We ran HSE06 on HMg2N [I41/amd] and found that its calculated E_g^dir is 3.72 eV and its calculated SOC-corrected band gap is 3.72 eV.

When BaCuSbSe3 [P21/m] is calculated with r2SCAN+rVV10 shifted to the HSE06 gap, the n (λ = 589 nm, E at 31° to a) is 3.41, the refractive index n_b at 589 nm is 3.78 and the refractive index at 46° from [001] at a wavelength of 589 nm is 3.86.